{"formula": "amorphous mixed oxide of indium, gallium and zinc in the atomic proportions 5:1:6", "case": "O atom (bonded to 4 In; 2.61 Å from the defect) at an O vacancy holding two H (charge 0; as two H on metals; the missing O was bonded to 3 In; nearest metals In at 2.0 Å, In at 2.4 Å, In at 2.5 Å, In at 2.6 Å and In at 3.1 Å)", "xc": "LAK on r2SCAN geometries", "remark": "such values missed their lab check; a learned potential made the glass; includes a lasting rearrangement of the glass", "¹⁷O quadrupolar coupling constant C_Q [MHz]": 2.48}
{"formula": "amorphous InGaZnO4", "case": "O atom (bonded to 1 In, 1 Ga and 1 Zn at 1.83 to 2.07 Å), defect-free, quenched sample 4", "xc": "r2SCAN", "remark": "such values missed their lab check; a learned potential made the glass", "¹⁷O quadrupolar coupling constant C_Q [MHz]": 4.71, "η_Q": 0.32}
{"formula": "amorphous mixed oxide of indium, gallium and zinc in the atomic proportions 1:1:2", "case": "O atom (bonded to 2 In and 2 Zn; 2.63 Å from the defect) at an O vacancy (charge +2; the missing O was bonded to 3 In and 1 Zn; nearest metals In at 2.1 Å, In at 2.2 Å, Zn at 2.4 Å, In at 2.8 Å and Zn at 3.5 Å)", "xc": "HSE06 on r2SCAN geometries", "remark": "such values missed their lab check; a learned potential made the glass; includes a lasting rearrangement of the glass", "¹⁷O quadrupolar coupling constant C_Q [MHz]": -3.62}
{"formula": "amorphous mixed oxide of indium, gallium and zinc in the atomic proportions 4:1:1", "case": "O atom (bonded to 4 In at 2.15 to 2.19 Å), defect-free, quenched sample 4", "xc": "LAK on r2SCAN geometries", "remark": "such values missed their lab check; a learned potential made the glass", "¹⁷O quadrupolar coupling constant C_Q [MHz]": 1.32}
{"formula": "amorphous mixed oxide of indium, gallium and zinc in the atomic proportions 3:1:1", "case": "O atom (bonded to 3 In and 1 Ga; 3.20 Å from the defect) at interstitial H (charge -1; as a hydroxyl; nearest metals Zn at 2.5 Å, Ga at 2.5 Å, Zn at 2.5 Å, In at 2.6 Å and In at 2.8 Å)", "xc": "LAK on r2SCAN geometries", "remark": "such values missed their lab check; a learned potential made the glass; it may ionize in a larger cell; metals trap two of the electrons, and in HSE06 such forms are almost never as stable as charge +1; includes a lasting rearrangement of the glass", "¹⁷O quadrupolar coupling constant C_Q [MHz]": -2.51}
{"formula": "amorphous mixed oxide of indium, gallium and zinc in the atomic proportions 2:1:1", "case": "O atom (bonded to 3 In and 1 Ga; 2.91 Å from the defect) at interstitial H (charge -1; as a hydroxyl; nearest metals Zn at 2.4 Å, Ga at 2.9 Å, In at 2.9 Å, In at 2.9 Å and In at 3.0 Å)", "xc": "r2SCAN", "remark": "such values missed their lab check; a learned potential made the glass; it may ionize in a larger cell; metals trap two of the electrons, and in HSE06 such forms are almost never as stable as charge +1", "¹⁷O quadrupolar coupling constant C_Q [MHz]": 1.82, "η_Q": 0.88}
{"formula": "amorphous mixed oxide of indium, gallium and zinc in the atomic proportions 3:1:2", "case": "O atom (bonded to 2 In and 2 Zn at 1.96 to 2.18 Å), defect-free, quenched sample 4", "xc": "LAK on r2SCAN geometries", "remark": "such values missed their lab check; a learned potential made the glass", "¹⁷O quadrupolar coupling constant C_Q [MHz]": 1.61}
{"formula": "amorphous mixed oxide of indium, gallium and zinc in the atomic proportions 5:1:3", "case": "O atom (bonded to 2 In, 1 Ga and 1 Zn; 3.59 Å from the defect) at an O vacancy holding one H (charge -1; as H on metal; the missing O was bonded to 2 In, 1 Ga and 1 Zn; nearest metals In at 1.8 Å, In at 1.9 Å, In at 2.7 Å, In at 3.3 Å and Ga at 3.6 Å)", "xc": "HSE06 on r2SCAN geometries", "remark": "such values missed their lab check; a learned potential made the glass; it may ionize in a larger cell; metals trap two of the electrons, and in HSE06 such forms are almost never as stable as charge +1", "¹⁷O quadrupolar coupling constant C_Q [MHz]": 2.58}
{"formula": "amorphous Ga2O3", "case": "O atom (bonded to 3 Ga; 3.06 Å from the defect) at an O vacancy (charge +2; the missing O was bonded to 3 Ga; nearest metals Ga at 1.9 Å, Ga at 2.0 Å, Ga at 2.1 Å, Ga at 2.7 Å and Ga at 2.9 Å)", "xc": "LAK on r2SCAN geometries", "remark": "such values missed their lab check; a learned potential made the glass", "¹⁷O quadrupolar coupling constant C_Q [MHz]": 5.14}
{"formula": "amorphous mixed oxide of indium, gallium and zinc in the atomic proportions 2:2:1", "case": "O atom (bonded to 2 In, 1 Ga and 1 Zn at 1.96 to 2.25 Å), defect-free, quenched sample 3", "xc": "HSE06 on r2SCAN geometries", "remark": "such values missed their lab check; a learned potential made the glass", "¹⁷O quadrupolar coupling constant C_Q [MHz]": 3.80}
{"formula": "amorphous In-Ga oxide (In:Ga = 1:1)", "case": "O atom (bonded to 2 In and 1 Ga; 2.63 Å from the defect) at an O vacancy holding one H (charge -1; as H on metal; the missing O was bonded to 3 In and 1 Ga; nearest metals Ga at 1.7 Å, In at 1.8 Å, In at 2.5 Å, Ga at 3.6 Å and Ga at 3.7 Å)", "xc": "HSE06 on r2SCAN geometries", "remark": "such values missed their lab check; a learned potential made the glass; metals trap two of the electrons, and in HSE06 such forms are almost never as stable as charge +1", "¹⁷O quadrupolar coupling constant C_Q [MHz]": 5.74}
{"formula": "amorphous mixed oxide of indium, gallium and zinc in the atomic proportions 1:3:2", "case": "O atom (bonded to 2 Ga and 1 Zn; 3.23 Å from the defect) at an O vacancy (charge 0; the missing O was bonded to 1 In, 1 Ga and 2 Zn; nearest metals Ga at 1.5 Å, Zn at 1.5 Å, Zn at 2.3 Å, In at 2.7 Å and Ga at 3.4 Å)", "xc": "r2SCAN", "remark": "such values missed their lab check; a learned potential made the glass", "¹⁷O quadrupolar coupling constant C_Q [MHz]": 4.39, "η_Q": 0.49}
{"formula": "amorphous In-Ga-Zn oxide (In:Ga:Zn = 10:1:1)", "case": "O atom (bonded to 3 In; 2.85 Å from the defect) at an O vacancy holding one H (charge -1; as H on metal; the missing O was bonded to 3 In; nearest metals In at 2.1 Å, In at 2.1 Å, In at 3.1 Å, In at 3.6 Å and Ga at 3.7 Å)", "xc": "r2SCAN", "remark": "such values missed their lab check; a learned potential made the glass; it may ionize in a larger cell; metals trap two of the electrons, and in HSE06 such forms are almost never as stable as charge +1; includes a lasting rearrangement of the glass", "¹⁷O quadrupolar coupling constant C_Q [MHz]": 5.57, "η_Q": 0.28}
{"formula": "a-InGaO (In:Ga = 3:1)", "case": "O atom (bonded to 2 In and 1 Ga; to 3 In and 1 Ga without the defect; 3.43 Å from the defect) at interstitial H (charge -1; as H on metal; nearest metals In at 1.8 Å, In at 2.0 Å, Ga at 2.4 Å, In at 2.9 Å and In at 3.5 Å)", "xc": "r2SCAN", "remark": "such values missed their lab check; a learned potential made the glass; usually not the lowest form at this charge; includes a lasting rearrangement of the glass", "¹⁷O quadrupolar coupling constant C_Q [MHz]": 3.66, "η_Q": 0.38}
{"formula": "a-GaZnO (Ga:Zn = 2:1)", "case": "O atom (bonded to 1 Ga and 2 Zn at 1.82 to 1.99 Å) (the lower in coupling of 2 such), defect-free, quenched sample 1", "xc": "HSE06 on r2SCAN geometries", "remark": "such values missed their lab check; a learned potential made the glass", "¹⁷O quadrupolar coupling constant C_Q [MHz]": -4.21}
{"formula": "a-GaZnO (Ga:Zn = 1:1)", "case": "O atom (bonded to 2 Ga and 1 Zn at 1.85 to 1.96 Å), defect-free, quenched sample 2", "xc": "r2SCAN with semicore states", "remark": "such values missed their lab check; a learned potential made the glass", "¹⁷O quadrupolar coupling constant C_Q [MHz]": 4.65}
{"formula": "amorphous In-Ga-Zn oxide (In:Ga:Zn = 1:3:6)", "case": "O atom (of a hydroxyl; neighbours Ga at 1.89 Å (which has 4 O), Zn at 2.00 Å (4 O); H at 0.969 Å; 0.97 Å from the defect) at interstitial H (charge +1; as a hydroxyl; nearest metals Ga at 2.4 Å, Zn at 2.4 Å, Ga at 2.6 Å, In at 2.9 Å and Ga at 3.1 Å)", "xc": "LAK on r2SCAN geometries", "remark": "such values missed their lab check; a learned potential made the glass", "¹⁷O quadrupolar coupling constant C_Q [MHz]": -6.87, "η_Q": 0.62}
{"formula": "amorphous mixed oxide of indium, gallium and zinc in the atomic proportions 1:4:1", "case": "O atom (bonded to 3 Ga; 2.61 Å from the defect) at interstitial H (charge -1; as H on metal; nearest metals Ga at 1.6 Å, Ga at 2.5 Å, In at 2.7 Å, Ga at 2.9 Å and Ga at 3.4 Å)", "xc": "LAK on r2SCAN geometries", "remark": "such values missed their lab check; a learned potential made the glass; usually not the lowest form at this charge", "¹⁷O quadrupolar coupling constant C_Q [MHz]": -3.69}
{"formula": "amorphous mixed oxide of indium, gallium and zinc in the atomic proportions 2:1:3", "case": "O atom (bonded to 1 In and 3 Zn; 3.69 Å from the defect) at interstitial H (charge +1; as a hydroxyl; nearest metals Zn at 2.3 Å, Zn at 2.3 Å, Zn at 2.7 Å, Zn at 2.7 Å and Ga at 2.8 Å)", "xc": "HSE06 on r2SCAN geometries", "remark": "such values missed their lab check; a learned potential made the glass", "¹⁷O quadrupolar coupling constant C_Q [MHz]": 4.90}
{"formula": "amorphous In-Zn oxide (In:Zn = 5:1)", "case": "O atom (bonded to 2 In and 2 Zn; to 3 In and 1 Zn without the defect; 2.93 Å from the defect) at an O vacancy holding two H (charge 0; as two H on metals; the missing O was bonded to 4 In and 1 Zn; nearest metals Zn at 1.7 Å, In at 2.4 Å, In at 2.6 Å, In at 2.7 Å and In at 2.7 Å)", "xc": "LAK on r2SCAN geometries", "remark": "such values missed their lab check; a learned potential made the glass", "¹⁷O quadrupolar coupling constant C_Q [MHz]": -1.83}
{"formula": "amorphous Ga-Zn oxide (Ga:Zn = 1:2)", "case": "O atom (bonded to 1 Ga and 3 Zn; 3.55 Å from the defect) at interstitial H (charge +1; as a hydroxyl; nearest metals Ga at 2.4 Å, Zn at 2.5 Å, Zn at 2.6 Å, Ga at 2.8 Å and Zn at 3.1 Å)", "xc": "LAK on r2SCAN geometries", "remark": "such values missed their lab check; a learned potential made the glass", "¹⁷O quadrupolar coupling constant C_Q [MHz]": -2.50}
{"formula": "amorphous mixed oxide of indium, gallium and zinc in the atomic proportions 3:2:1", "case": "O atom (bonded to 1 In, 2 Ga and 1 Zn; to 1 In and 2 Ga without the defect; 3.53 Å from the defect) at an O vacancy (charge 0; the missing O was bonded to 2 In and 1 Zn; nearest metals In at 1.6 Å, In at 2.3 Å, Ga at 2.8 Å, Zn at 2.9 Å and Ga at 3.4 Å)", "xc": "HSE06 on r2SCAN geometries", "remark": "such values missed their lab check; a learned potential made the glass", "¹⁷O quadrupolar coupling constant C_Q [MHz]": -2.13}
{"formula": "amorphous mixed oxide of indium, gallium and zinc in the atomic proportions 2:1:2", "case": "O atom (of a hydroxyl; neighbours Zn at 2.04 Å (which has 4 O), In at 2.23 Å (5 O), In at 2.41 Å (4 O); H at 0.984 Å; 0.98 Å from the defect) at interstitial H (charge -1; as a hydroxyl; nearest metals Zn at 2.6 Å, In at 2.7 Å, In at 2.7 Å, Zn at 2.9 Å and In at 2.9 Å)", "xc": "LAK on r2SCAN geometries", "remark": "such values missed their lab check; a learned potential made the glass; it may ionize in a larger cell; metals trap two of the electrons, and in HSE06 such forms are almost never as stable as charge +1", "¹⁷O quadrupolar coupling constant C_Q [MHz]": -5.92, "η_Q": 0.26}
{"formula": "amorphous In-Ga-Zn oxide (In:Ga:Zn = 4:2:3)", "case": "O atom (bonded to 1 In and 2 Ga; 3.90 Å from the defect) at interstitial H (charge +1; as a hydroxyl; nearest metals In at 2.6 Å, In at 2.6 Å, In at 2.7 Å, Ga at 2.8 Å and In at 3.0 Å)", "xc": "HSE06 on r2SCAN geometries", "remark": "such values missed their lab check; a learned potential made the glass", "¹⁷O quadrupolar coupling constant C_Q [MHz]": 5.00}